First-principles data

* BeHg2Se2Te in Imm2: CAM-B3LYP calculated lowest direct bandgap 3.172 eV
* PdRb2OSe in Imm2, No. 44, +5.4% shear strain between [010] and [001]: BLYP calculated lowest direct bandgap 1.200 eV
* SrV2O6 in C2/m, at 6 GPa: DFT-PBEsol calculated lowest direct bandgap 2.509 eV
* Zn3MgSeTe3 in R3m, No. 160: DFT-HSE06 calculated lowest direct bandgap 2.323 eV
* CdCu2SiSTe2Se in Cm, No. 8, +2.4% shear strain between [100] and [010]: DFT-HSE06 calculated lowest direct bandgap 1.266 eV, total energy per atom referenced to zero strain 0.712 meV atom⁻¹, shear stress 0.386 GPa
* YSc2GaN4 in Cmmm, -0.8% biaxial strain in the (001) plane: DFT-HSE06 calculated lowest direct bandgap 1.498 eV
* AuScSr2O6 in Fm-3m, No. 225, on the lattice of Ba2ScAuO6: Hartree-Fock calculated lowest direct bandgap 11.37 eV
* MgBa2S2Br2 in I4/mmm, No. 139, +2% biaxial strain in the (100) plane: WC calculated lowest direct bandgap 2.618 eV